Crystal & Space group & Method & Colour CIELAB (L*) & Colour CIELAB (a*) & Colour CIELAB (b*) & Colour CIELAB (C*) \\
\hline
Zr$_6$As$_2$S & C2/m & r²SCAN & 77 & -1 & 3 & 3 \\